Simulation summary

PBEsol ΔSCF on r²SCAN+rVV10 geometries gives a C atom (in a molecule with no bond to the surface; bonded to 3 H and C) of intact adsorbed EtOH on SiO2 (amorphous, 4.1 surface OH per nm²) (θ = 0.69 nm⁻²) (remark: not checked against measurements; one small patch, and a learned potential made the glass; the surface is metastable, as it has a lower form) a core-level C 1s binding-energy shift (relative to C bonded to 3 H and C in gaseous EtOH) of -0.53 eV.